DFT results

Within r2SCAN+rVV10, the Ru5Si3(010) (Pbam)/HfSiS(001) (P4/nmm) interface is found to have an ideal work of separation of 1.37 J m-2, a closest atomic contact across the interface of 2.28 Å and a contact potential difference Φ(Ru5Si3) − Φ(HfSiS) of 0.03 eV.
P-4m2 AlGaAs2(100) [zincblende (110)] on Pnma GdScO3(001) was studied in r2SCAN+rVV10, where its ideal work of separation equals 2.06 J m-2 and its closest atomic contact across the interface equals 1.83 Å.
Within r2SCAN+rVV10, the Zr9S2(001) (I41/amd)/TaB(010) (Cmcm) interface is found to have an ideal work of separation of 5.00 J m-2, a closest atomic contact across the interface of 2.64 Å and a contact potential difference Φ(Zr9S2) − Φ(TaB) of -0.76 eV.
Within r2SCAN+rVV10, R3m MoS2(0001) on Immm CsO(010) is found to have an ideal work of separation of 0.45 J m-2, a closest atomic contact across the interface of 3.28 Å and a dipole potential step across the interface of 2.45 eV.
Within r2SCAN+rVV10, the Rh(100) (Fm-3m)/LaRhO3(100) (Pnma) interface (remark: this method failed a lab check: work of separation) is found to have an ideal work of separation of 2.79 J m-2.
Within r2SCAN+rVV10, the Ag3Sn(001) (Pmmn)/Sm2O2S(01-11) (P-3m1) interface (remark: this method failed a lab check: work of separation) is found to have an ideal work of separation of 0.70 J m-2.
Within r2SCAN+rVV10, P42/mnm RuO2(100) on P63/mmc Sc2O2S(0001) (remark: this method failed a lab check: work of separation) is found to have an ideal work of separation of 1.45 J m-2.
R-3m HgIn(01-12) on Pm-3m ZrRu(100) was studied in r2SCAN+rVV10, where its ideal work of separation equals 3.10 J m-2, its closest atomic contact across the interface equals 2.73 Å and its contact potential difference Φ(HgIn) − Φ(ZrRu) equals -0.04 eV.
the interface between CuAu(101) and Mg-terminated cubic perovskite-structured KMgF3(001) was studied in r2SCAN+rVV10 (remark: this method failed a lab check: a work of adhesion's change between two substrates), where its ideal work of separation equals 0.52 J m-2, its Wad (capped at 2γ_metal) equals 0.52 J m-2 and its Young contact angle θY equals 129 °.
Within r2SCAN+rVV10, the PbTiO3(100) (Pm-3m)/Bi2TeO6(010) (Cmce) interface is found to have an ideal work of separation of 1.67 J m-2, a closest atomic contact across the interface of 1.99 Å and a dipole potential step across the interface of -0.70 eV.
Within r2SCAN+rVV10, the HfO2(100) (P42/nmc)/CdSe(110) (F-43m) interface is found to have an ideal work of separation of 0.74 J m-2, a closest atomic contact across the interface of 2.23 Å and a dipole potential step across the interface of -1.72 eV.
P-3m1 CaMg2N2(10-11) on P2/c ZnWO4(010) was studied in r2SCAN+rVV10, where its ideal work of separation equals 1.03 J m-2, its closest atomic contact across the interface equals 1.97 Å and its dipole potential step across the interface equals -1.09 eV.
Within r2SCAN+rVV10, F-43m BeSe(100) on P42/mnm RuIn3(100) is found to have an ideal work of separation of 1.23 J m-2, a closest atomic contact across the interface of 2.17 Å and a dipole potential step across the interface of 0.25 eV.
the interface between Cr(110) and Ta-terminated TaN(0001) (ε-TaN type) was studied in r2SCAN+rVV10, where its ideal work of separation equals 5.42 J m-2, its Wad (capped at 2γ_metal) equals 5.42 J m-2, its Young contact angle θY equals 43 ° and its metal–substrate distance equals 2.20 Å.
the interface between Mo(110) and Zr-terminated 211 MAX-structured Zr2SnC(0001) was studied in r2SCAN+rVV10, where its ideal work of separation equals 4.39 J m-2, its Wad (capped at 2γ_metal) equals 4.39 J m-2, its Young contact angle θY equals 72 ° and its metal–substrate distance equals 2.55 Å.
the ScS(100) (Fm-3m)/InS(100) (Pnnm) interface was studied in r2SCAN+rVV10 (remark: this method failed a lab check: work of separation), where its ideal work of separation equals 0.91 J m-2.